Simulation summary

Calculations on the (001) surface of Zr2Zn3 (space group Cmcm) (4.2 Å film) with r2SCAN+SOC (remark: doubtful: it includes the strain energy of another functional's geometry) yield a γ_surf of 1.60 J m⁻². With BLYP, we obtain for the (1 0 0) surface plane of ScRhAu₂ intermetallic (space group No. 119) (6.1 Å slab) (remark: doubtful: it includes the strain energy of another functional's geometry) a γ_surf of 1.22 J m⁻². Calculations on the (112̄0) surface plane of thallium cadmium indium bromide (TlCdInBr₆) (space group No. 149) (7.0 Å slab) with SG4 (remark: doubtful: it includes the strain energy of another functional's geometry) yield a γ_surf of 0.07 J m⁻². With r²SCAN, we obtain for double perovskite NaBa₂O₆I (1 1 0) (5.9 Å slab) a γ_surf of 0.86 J m⁻². Calculations on the (0 1 0) surface plane of calcium zinc oxide (Ca₅ZnO₆) (space group No. 12) (5.0 Å slab) with PBEsol+U (remark: doubtful: it includes the strain energy of another functional's geometry) yield a γ_surf of 1.61 J m⁻². With PBEsol+D3, we obtain for ordered Cd₀.₂₅Zn₀.₇₅Te (112̄0) (space group No. 160) (6.5 Å slab) (remark: doubtful: it includes the strain energy of another functional's geometry) a γ_surf of 0.49 J m⁻². Calculations on the (112̄0) surface plane of Co₃NiCu₂ intermetallic (space group No. 187) (4.9 Å slab) with EAM (force field) yield a γ_surf of 2.02 J m⁻². With HSE06, we obtain for the (1 0 0) surface plane of Ta₆Ru₅Rh intermetallic (space group No. 12) (12.5 Å slab) (remark: doubtful: it includes the strain energy of another functional's geometry) a γ_surf of 3.20 J m⁻².